Calculated properties

Formula	Space group	System	Theory	Remark	Result
hexagonal Ti₃SiC₂	P6₃/mmc	Al interstitial (Alᵢ)	r2SCAN meta-GGA	not checked against measurements; a lower, disordered structure isn't counted; it pushes an atom of Si off its site	dissolution energy of Al, referenced to bulk Al 1.43 eV
hexagonal Ru	P6₃/mmc	H interstitial (Hᵢ)	LAK + defect scattering theory	-	average residual resistivity per at.% over crystal directions, dilute limit 0.329 μΩ cm per at.%
hexagonal titanium boride TiB₂	P6/mmm	interstitial H diffusion, tunneling neglected, direction not specified	r2SCAN + harmonic transition-state theory	not checked against measurements	DD/DH at 100 °C 0.77; DD/DH at 400 °C 0.76; DD/DH at 800 °C 0.73
antipolar orthorhombic (Pbca) HfO2 with Y on 12.5% of the cation sites and compensating vacancies on 3.12% of the O sites, with the dopants filling adjacent cation planes in turn, normal to the polar phase's a axis	-	stress-free, Hf28Y4O62 cell	DFT-LDA	not checked against measurements	energy above the polar orthorhombic phase (Pca2_1) -8.5 meV per formula unit